Computed values

| crystal | symmetry | case | theory | remark | result |
|---|---|---|---|---|---|
| β-ZrF$_4$(100) + 1 ZrF$_4$ unit | - | reaction ZrI* + F* + SiI4(g) → ZrI2* + SiFI3(g) at the added Zr atom (originally bonded to 6 F), 1.54 nm² supercell | rev-vdW-DF2//r2SCAN+rVV10 | not checked against measurements | reaction energy of the ligand's uptake -0.10 eV |
| β-phase Ga$_2$O$_3$ (C2/m) at a doping level of 3.2×10²¹ cm⁻³ (Re substituting for 8.33% of the Ga atoms) | - | neutral dopant in a periodic supercell, site coordinated by 6 O, undoped r2SCAN lattice parameters, without SOC | r²SCAN | the same calculation in HSE06 missed its lab check; dopant states pin the Fermi level, so the carrier count is an estimate | optical effective mass along a (undoped host with as many electrons in rigid bands) 0.365 m_e; optical effective mass along b (undoped host with as many electrons in rigid bands) 0.362 m_e; optical effective mass normal to a and b (undoped host with as many electrons in rigid bands) 0.352 m_e |
| amorphous In-Ga-Zn oxide (In:Ga:Zn = 4:1:1) | - | O atom (bonded to 4 In; 3.81 Å from the defect) (the lower in shift of 2 such) at an O vacancy holding one H (charge -1; as H on metal; the missing O was bonded to 1 In and 2 Ga; nearest metals Ga at 1.6 Å, In at 1.7 Å, Ga at 2.1 Å, In at 3.5 Å and In at 3.6 Å) | r²SCAN | not checked against measurements; a learned potential made the glass; it may ionize in a larger cell; metals trap two of the electrons, and in HSE06 such forms are almost never as stable as charge +1; without the cell's charged background, about 0.2 eV higher per unit of positive charge; with the core hole its sign may differ | initial-state O 1s binding-energy shift (relative to its element's mean in the defect-free film) 0.09 eV; initial-state O 1s binding-energy shift (relative to the same atom without the defect) -0.04 eV |
| gallium monophosphide | F-43m | struck P lattice atom, E$_{PKA}$ = 42.8 eV, one run, T = 0 K, 144 atoms, CN = 4 (Ga), initial velocity along [-0.2 -1 -0.57], 29° off the PKA→bonded neighbor vector, impact parameter b = 1.1 Å to Ga 2.1 Å ahead | r2SCAN molecular dynamics | - | number of vacant Ga sites left 0.00; number of vacant P sites left 1; number of atoms left out of place (interstitial, shifted or on another element's site) 3; number of atoms that took a like atom's site 0.00; final distance of the struck atom from its site 4.2 Å |
| amorphous phase of In-Ga-Zn-O with 1:3:6 cation stoichiometry | - | O atom (neighbours Ga at 1.84 Å (which has 4 O), Zn at 1.93 Å (4 O), In at 2.21 Å (6 O); 3.0 Å from the defect) at an O vacancy (charge +2; the missing O was bonded to 1 Ga and 3 Zn; nearest metals Zn at 2.0 Å, Zn at 2.0 Å, Ga at 2.2 Å, Zn at 2.8 Å and Ga at 3.0 Å) | LAK on r2SCAN geometries | such values missed their lab check; a learned potential made the glass; includes a lasting rearrangement of the glass; the sign means little, as η is near 1 | quadrupole coupling C_Q of ¹⁷O -3.46 MHz; field-gradient asymmetry η 0.96 |
| hydroxylated monoclinic HfO$_2$(-111) surface (2.3 terminal OH/nm², 2.3 bridging OH/nm²) | - | surface O atom (bonded to 3 Hf, and to N of the adsorbate; 1.2 Å below the adsorbate-free surface's top heavy atom) beside intact adsorbed NH, 0.76 nm⁻² coverage | PBEsol ΔSCF on r2SCAN+rVV10 geometries | its lab check passed, but had no case like this | core-level O 1s binding energy (from the vacuum level of the adsorbate-free surface, calibrated to one measured line) 537.30 eV; core-level O 1s binding-energy shift (relative to the substrate's own line) 1.95 eV |
| reaction of SiCl(CH$_3$)(NH$_2$)$_2$ with NH$_3$ to form SiCl(NH$_2$)$_3$ and CH$_4$ in the gas phase | - | - | transition-state theory with Eckart tunneling on ωB97M-V//ωB97X-D3(BJ) | this method missed its lab check on rates | log10 of the reaction probability per collision (100 °C, high-pressure limit) -27.2; log10 of the reaction probability per collision (200 °C, high-pressure limit) -22.8; log10 of the reaction probability per collision (300 °C, high-pressure limit) -19.9; log10 of the reaction probability per collision (400 °C, high-pressure limit) -17.7 |
| SiH2Cl adsorbed on Si-terminated tetragonal WSi2(112) precovered with 4.0 N(CH3)2 per nm² | - | 1.24 nm² cell | optB88-vdW//rev-vdW-DF2 | the same calculation in rev-vdW-DF2 missed its lab check on clean surfaces | formation energy (against SiH4(g), HCl(g) and H2(g)) -1.34 eV; change in adsorption energy from the clean surface (positive if weaker) 0.42 eV |
| amorphous In-Ga-O with In:Ga = 3:1 | - | O atom (bonded to 2 In and 2 Ga at 1.88 to 2.29 Å), melt-quench model no. 6, without defects | r2SCAN with semicore states | such values missed their lab check; a learned potential made the glass; the sign means little, as η is near 1 | quadrupole coupling C_Q of ¹⁷O -2.71 MHz |
| amorphous SiO2 with 4.1 OH per nm² | - | band of the O-C stretch of CH3 bonded to O (one mode per cell) at the reacting site after the step O-H* + SiMe3(OMe) → O-SiMe2(OMe)* + CH4, 1.5 nm² cell | GGA-PBEsol | one small patch, and a learned potential made the glass; the product may have lower forms | mean length of the stretching bonds 1.432 Å |
| magnesium monoxide | Fm-3m | lithium atom occupying a magnesium lattice site complexed with a lithium atom occupying a magnesium lattice site, charge 0, spin 1, about D2h symmetry, nucleus: Mg with 6 O at 2.04 to 2.12 Å, 2.1 Å from the atom with the most spin, mean of 4 alike | HSE | HSE06, which gave the structure, may spread the hole too far | quadrupole coupling eQVzz/h of ²⁵Mg 1.73 MHz; field-gradient asymmetry η 0.79; net spin on the atom (in its Voronoi cell) -0.001 electrons; net s spin on the atom (in its PAW sphere) -0.002 electrons; net d spin on the atom (in its PAW sphere) 0.001 electrons |
| GaSb | F-43m | in compression along [110], other stresses relaxed | RPBE | - | true compressive stress (at 0.8% compressive strain) 0.58 GPa; true compressive stress (at 2% compressive strain) 1.52 GPa; true compressive stress (at 4% compressive strain) 3.17 GPa; true compressive stress (at 6% compressive strain) 4.96 GPa; true compressive stress (at 8% compressive strain) 6.81 GPa; true compressive stress (at 10% compressive strain) 8.68 GPa |